DFT results

an O adatom on bare GaAs(110) was studied in r²SCAN+rVV10 (remark: not checked against measurements), where its adsorption energy referenced to the isolated gas-phase atom (negative if bound) equals -4.381 eV.
the reaction O2* → 2 O* on Rh(211) precovered with 1.7 hfac per nm² (1.78 nm² cell, hfac: hexafluoroacetylacetonate) was studied in harmonic transition-state theory on r²SCAN+rVV10//rev-vdW-DF2 (remark: the same calculation in rev-vdW-DF2 missed its lab check on clean surfaces' barriers; the layer has a lower arrangement that the search missed; the search may have missed a lower arrangement of the layer; any barrier to entering the layer is left out; the slab's lower magnetic state isn't used), where its log₁₀ of the reaction probability per gas-surface collision at 300 °C, without blocking by the layer equals 0.0.